| crystal | case | theory | remark | pseudocubic lattice parameter, shortest axis [angstrom] | intermediate pseudo-cubic cell parameter [angstrom] | largest pseudocubic lattice parameter [angstrom] |
|---|---|---|---|---|---|---|
| antipolar orthorhombic Pbca ZrO2 with an aluminum cation fraction of 6.25% and a compensating oxygen-vacancy concentration of 1.56% of O sites | lattice-matched to the polar phase's (111) plane under +1% biaxial strain, own minimum-energy orientation, cation disorder from a single Zr30Al2O63 SQS | PBEsol | not checked against measurements | 5.055 | 5.080 | 5.247 |